## (100)-oriented Ga5AsSb4 surface (space group I-4m2, no. 119), 8.7 Å film
PET-MAD-S 1.6 (machine-learned potential) results
surface energy: 0.57 J/m2

## Ga2TeSe (space group R3m, no. 160), freestanding sheet, 4 layers
PBE+D3(BJ) results
energy of cleavage: 0.33 J/m2